DFT results

Task: estimate the r2SCAN result for an O atom (neighbours In at 2.05 Å (which has 4 O), In at 2.12 Å (6 O), In at 2.15 Å (6 O); 2.65 Å from the defect) at interstitial H (charge -1; as H on metal; nearest metals In at 2.0 Å, In at 2.1 Å, In at 2.1 Å, In at 2.4 Å and In at 4.0 Å) in amorphous oxide of In and Ga in the atomic ratio 3:1 (remark: such values missed their lab check; a learned potential made the glass; usually not the lowest form at this charge).
Answer: C_Q (e²qQ/h) of ¹⁷O -1.48 MHz and EFG tensor asymmetry 0.58

Q: What does LAK on r2SCAN geometries give for an O atom (bonded to 2 Ga and 1 Zn; 3.28 Å from the defect) (the lower in coupling of 2 such) at an O vacancy (charge +2; the missing O was bonded to 3 Ga and 1 Zn; nearest metals Ga at 1.9 Å, Ga at 2.3 Å, Zn at 2.5 Å, Ga at 2.8 Å and Ga at 3.0 Å) in amorphous Ga-Zn oxide (Ga:Zn = 5:1) (remark: such values missed their lab check; a learned potential made the glass; includes a lasting rearrangement of the glass)?
A: The C_Q (e²qQ/h) of ¹⁷O is 4.79 MHz.

Task: estimate the LAK on r2SCAN geometries result for an O atom (bonded to 1 In and 2 Ga at 1.84 to 2.16 Å) in amorphous oxide of In and Ga in the atomic ratio 1:5 (non-defective cell, melt-quench realization 4) (remark: such values missed their lab check; a learned potential made the glass).
Answer: C_Q (e²qQ/h) of ¹⁷O 5.57 MHz

Task: estimate the LAK on r2SCAN geometries result for an O atom (bonded to 1 In and 2 Ga at 1.86 to 2.17 Å) in a-InGaZnO (In:Ga:Zn = 1:4:1) (non-defective cell, melt-quench realization 3) (remark: such values missed their lab check; a learned potential made the glass; the sign means little, as η is near 1).
Answer: C_Q (e²qQ/h) of ¹⁷O -2.31 MHz

Q: What does HSE06 on r2SCAN geometries give for an O atom (neighbours In at 2.19 Å (which has 6 O), In at 2.21 Å (4 O), In at 2.23 Å (6 O), In at 2.23 Å (6 O); 2.85 Å from the defect) at interstitial H (charge -1; as H on metal; nearest metals In at 1.8 Å, In at 3.1 Å, In at 3.4 Å, In at 3.5 Å and In at 3.5 Å) in a-InGaZnO (In:Ga:Zn = 4:1:1) (remark: such values missed their lab check; a learned potential made the glass; usually not the lowest form at this charge)?
A: The C_Q (e²qQ/h) of ¹⁷O is 1.91 MHz and the EFG tensor asymmetry is 0.44.

Task: estimate the r2SCAN result for an O atom (bonded to 3 Zn; to 1 In and 3 Zn without the defect; 3.13 Å from the defect) at interstitial H (charge -1; as H on metal; nearest metals Zn at 1.6 Å, Zn at 1.7 Å, Zn at 3.2 Å, Zn at 3.2 Å and Zn at 3.2 Å) in amorphous oxide of In and Zn in the atomic ratio 1:2 (remark: such values missed their lab check; a learned potential made the glass; usually not the lowest form at this charge).
Answer: C_Q (e²qQ/h) of ¹⁷O 3.87 MHz and EFG tensor asymmetry 0.23

Task: estimate the LAK on r2SCAN geometries result for an O atom (bonded to 2 In, 1 Ga and 1 Zn at 1.90 to 2.23 Å) in a-InGaZnO (In:Ga:Zn = 3:2:1) (non-defective cell, melt-quench realization 8) (remark: such values missed their lab check; a learned potential made the glass).
Answer: C_Q (e²qQ/h) of ¹⁷O 1.78 MHz

Task: estimate the HSE06 on r2SCAN geometries result for an O atom (bonded to 1 In and 2 Ga; 3.92 Å from the defect) (the lower in coupling of 2 such) at interstitial H (charge -1; as a hydroxyl; nearest metals Zn at 2.3 Å, Ga at 2.5 Å, In at 2.7 Å, In at 3.0 Å and Ga at 3.1 Å) in a-InGaZnO (In:Ga:Zn = 2:3:1) (remark: such values missed their lab check; a learned potential made the glass; it may ionize in a larger cell; metals trap two of the electrons, and in HSE06 such forms are almost never as stable as charge +1; includes a lasting rearrangement of the glass).
Answer: C_Q (e²qQ/h) of ¹⁷O 4.32 MHz

Task: estimate the LAK on r2SCAN geometries result for an O atom (bonded to 3 In and 1 Ga; 2.88 Å from the defect) at an O vacancy (charge +2; the missing O was bonded to 2 Ga; nearest metals Ga at 2.2 Å, Ga at 2.7 Å, Ga at 2.9 Å, In at 3.4 Å and In at 3.5 Å) in amorphous oxide of In and Ga in the atomic ratio 1:2 (remark: such values missed their lab check; a learned potential made the glass).
Answer: C_Q (e²qQ/h) of ¹⁷O 2.45 MHz

Q: What does LAK on r2SCAN geometries give for an O atom (bonded to 1 Ga and 3 Zn; 3.68 Å from the defect) at interstitial H (charge +1; as a hydroxyl; nearest metals Zn at 2.4 Å, Zn at 2.5 Å, Zn at 2.5 Å, Zn at 2.6 Å and Zn at 2.8 Å) in amorphous oxide of Ga and Zn in the atomic ratio 1:5 (remark: such values missed their lab check; a learned potential made the glass; includes a lasting rearrangement of the glass)?
A: The C_Q (e²qQ/h) of ¹⁷O is 1.69 MHz.

Task: estimate the HSE06 on r2SCAN geometries result for an O atom (bonded to 3 In and 1 Zn; 3.44 Å from the defect) at an O vacancy (charge 0; the missing O was bonded to 4 In; nearest metals In at 1.4 Å, In at 2.0 Å, In at 2.4 Å, In at 2.8 Å and Zn at 3.7 Å) in amorphous oxide of In and Zn in the atomic ratio 2:1 (remark: such values missed their lab check; a learned potential made the glass).
Answer: C_Q (e²qQ/h) of ¹⁷O -1.87 MHz

Task: estimate the LAK on r2SCAN geometries result for an O atom (bonded to 2 Ga and 1 Zn; 3.36 Å from the defect) at an O vacancy (charge 0; the missing O was bonded to 1 Ga and 3 Zn; nearest metals Zn at 1.4 Å, Zn at 1.8 Å, Zn at 2.1 Å, Ga at 2.2 Å and Ga at 3.5 Å) in amorphous oxide of Ga and Zn in the atomic ratio 1:1 (remark: such values missed their lab check; a learned potential made the glass; the sign means little, as η is near 1).
Answer: C_Q (e²qQ/h) of ¹⁷O 4.22 MHz

Q: What does LAK on r2SCAN geometries give for an O atom (bonded to 3 In and 1 Zn at 2.01 to 2.50 Å) in amorphous oxide of In and Zn in the atomic ratio 5:1 (non-defective cell, melt-quench realization 7) (remark: such values missed their lab check; a learned potential made the glass)?
A: The C_Q (e²qQ/h) of ¹⁷O is 2.66 MHz.

Q: What does r2SCAN give for an O atom (bonded to 2 In and 2 Ga; 2.66 Å from the defect) at an O vacancy holding one H (charge +1; as H on metal; the missing O was bonded to 2 In and 1 Ga; nearest metals In at 1.9 Å, Ga at 2.0 Å, In at 2.5 Å, In at 3.4 Å and In at 3.4 Å) in amorphous oxide of In and Ga in the atomic ratio 2:1 (remark: such values missed their lab check; a learned potential made the glass)?
A: The C_Q (e²qQ/h) of ¹⁷O is 1.74 MHz and the EFG tensor asymmetry is 0.69.

Task: estimate the HSE06 on r2SCAN geometries result for an O atom (bonded to 2 Ga and 1 Zn; 2.76 Å from the defect) at an O vacancy with one H 2.4 Å away (charge -1; as H on metal; the missing O was bonded to 3 Ga; the metals nearest to the vacant site are Ga at 1.4 Å, Zn at 2.0 Å, Ga at 2.3 Å, Zn at 3.0 Å and Ga at 3.2 Å) in a-InGaZnO (In:Ga:Zn = 1:2:1) (remark: such values missed their lab check; a learned potential made the glass; metals trap two of the electrons, and in HSE06 such forms are almost never as stable as charge +1).
Answer: C_Q (e²qQ/h) of ¹⁷O 5.30 MHz

Task: estimate the HSE06 on r2SCAN geometries result for an O atom (bonded to 3 Ga; 2.74 Å from the defect) (the lower in coupling of 2 such) at interstitial H (charge -1; as H on metal; nearest metals Ga at 1.6 Å, Ga at 1.8 Å, Ga at 2.8 Å, Ga at 2.8 Å and Ga at 3.0 Å) in glassy Ga2O3 (remark: such values missed their lab check; a learned potential made the glass; usually not the lowest form at this charge; includes a lasting rearrangement of the glass).
Answer: C_Q (e²qQ/h) of ¹⁷O 4.99 MHz